| crystal | symmetry | theory | result |
|---|---|---|---|
| HfTaC2 | P4/mmm | DFT (r2SCAN) | mean Bader basin volume (Hf) 10.5 Å³; mean Bader basin volume (Ta) 11.2 Å³; mean Bader basin volume (C) 12.5 Å³ |
| PdPtAg | P3m1 | DFT (r2SCAN) | mean Bader basin volume (Pd) 15.2 Å³; mean Bader basin volume (Pt) 16.8 Å³; mean Bader basin volume (Ag) 14.9 Å³ |
| Pd4Zn2InSn | P4/mmm | DFT (r2SCAN) | mean Bader basin volume (Pd) 17.7 Å³; mean Bader basin volume (Zn) 12.2 Å³; mean Bader basin volume (In) 15.4 Å³; mean Bader basin volume (Sn) 16.2 Å³ |
| BaHgGeS4 | Ama2 | r2SCAN+rVV10 | mean Bader basin volume (Ba) 26.9 Å³; mean Bader basin volume (Hg) 24.5 Å³; mean Bader basin volume (Ge) 12.6 Å³; mean Bader basin volume (S) 29.9 Å³ |
| C38H16Cl8O4S4 | P-1 | r2SCAN+rVV10 | mean Bader basin volume (C) 9.9 Å³; mean Bader basin volume (H) 5.8 Å³; mean Bader basin volume (O) 16.6 Å³; mean Bader basin volume (S) 24.0 Å³; mean Bader basin volume (Cl) 28.7 Å³ |
| Ni2RhZn | I4/mmm | DFT (r2SCAN) | mean Bader basin volume (Ni) 11.1 Å³; mean Bader basin volume (Rh) 15.2 Å³; mean Bader basin volume (Zn) 10.5 Å³ |
| Au4In3Ga | P2/c | DFT (r2SCAN) | mean Bader basin volume (Au) 24.0 Å³; mean Bader basin volume (In) 18.8 Å³; mean Bader basin volume (Ga) 14.9 Å³ |
| Mg2WPt9 | P4/mmm | DFT (r2SCAN) | mean Bader basin volume (Mg) 5.0 Å³; mean Bader basin volume (W) 12.3 Å³; mean Bader basin volume (Pt) 17.8 Å³ |
| Ta2PtTe6 | C2/m | r2SCAN+rVV10 | mean Bader basin volume (Pt) 20.1 Å³; mean Bader basin volume (Ta) 15.9 Å³; mean Bader basin volume (Te) 32.4 Å³ |
| Pd5InSe2 | I4/mmm | r2SCAN+rVV10 | mean Bader basin volume (Pd) 16.8 Å³; mean Bader basin volume (In) 14.4 Å³; mean Bader basin volume (Se) 23.2 Å³ |
| NbVCu2Si4 | P4mm | DFT (r2SCAN) | mean Bader basin volume (Nb) 13.8 Å³; mean Bader basin volume (V) 10.1 Å³; mean Bader basin volume (Cu) 11.6 Å³; mean Bader basin volume (Si) 14.7 Å³ |
| TiMo2Se4S2 | P3m1 | r2SCAN+rVV10 | mean Bader basin volume (Ti) 9.0 Å³; mean Bader basin volume (Mo) 13.8 Å³; mean Bader basin volume (Se) 24.6 Å³; mean Bader basin volume (S) 25.7 Å³ |
| Y2VRu3 | P6_3/mmc | DFT (r2SCAN) | mean Bader basin volume (Y) 14.5 Å³; mean Bader basin volume (V) 11.7 Å³; mean Bader basin volume (Ru) 21.6 Å³ |
| V6NiRh5 | Immm | DFT (r2SCAN) | mean Bader basin volume (V) 9.9 Å³; mean Bader basin volume (Ni) 13.0 Å³; mean Bader basin volume (Rh) 17.2 Å³ |
| RuAuAl2 | P4/mmm | DFT (r2SCAN) | mean Bader basin volume (Ru) 22.9 Å³; mean Bader basin volume (Au) 23.6 Å³; mean Bader basin volume (Al) 5.5 Å³ |
| Mg9Ag11Al4 | Cmmm | DFT (r2SCAN) | mean Bader basin volume (Mg) 6.6 Å³; mean Bader basin volume (Ag) 28.4 Å³; mean Bader basin volume (Al) 14.2 Å³ |